Simulation summary

PBEsol predicts that BaZnS2O8 (R-3) has a lowest zone-centre optic mode frequency (negative when imaginary) of 87.84 cm-1, an average high-frequency dielectric constant of 3.039, a mean long-wavelength refractive index of 1.743 and a n_e − n_o of -0.028.
r2SCAN predicts that CrIn2SbO8 (Cmmm) (on the lattice of MoIn2SbO8) has a lowest zone-centre optic mode frequency (negative when imaginary) of -56.22 cm-1.
PBEsol predicts that tetragonal Sr2NiZnN (strontium nickel zinc nitride) (P4/mmm) has a lowest zone-centre optic mode frequency (negative when imaginary) of 57.97 cm-1, a phonon-limited basal-plane resistivity at 300 K of 33.67 μΩ·cm, a 300 K lattice-scattering resistivity along c of 8.536 μΩ·cm, a λ of 0.344 and an electronic mean free path at T = 300 K of 7.370 nm.
HISS gives tetragonal ScGa2Al3 intermetallic (P-4m2) a lowest zone-centre optic mode frequency (negative when imaginary) of 79.11 cm-1.
PBEsol predicts that triclinic HfScAu8Zn2 intermetallic (P-1) (P = 3 GPa) has a lowest zone-centre optic mode frequency (negative when imaginary) of 43.52 cm-1.
HSE06 gives monoclinic Ta5Cu intermetallic (C2/m) a lowest zone-centre optic mode frequency (negative when imaginary) of 97.90 cm-1.
r2SCAN gives Na2SnGeI6 (R3) (remark: doubtful: this method may have relaxed the cell to another structure than the given one) a lowest zone-centre optic mode frequency (negative when imaginary) of 24.01 cm-1.
PET-MAD-S 1.6 (machine-learned potential) predicts that monoclinic In4Sb3P (Cm) has a lowest zone-centre optic mode frequency (negative when imaginary) of 31.66 cm-1.
r2SCAN predicts that trigonal VMn3Sn2C2 (vanadium manganese tin carbide) (P3m1) has a lowest zone-centre optic mode frequency (negative when imaginary) of 60.77 cm-1.
MACE-MPA-0 (machine-learned potential) gives rhombohedral InGa5B2P8 (R3m) a lowest zone-centre optic mode frequency (negative when imaginary) of 34.91 cm-1.
PBEsol gives HfZr2Pt3In3 (Amm2) a lowest zone-centre optic mode frequency (negative when imaginary) of 70.94 cm-1.
HSE06 predicts that orthorhombic MoNi intermetallic (Pmma) has a lowest zone-centre optic mode frequency (negative when imaginary) of 52.35 cm-1.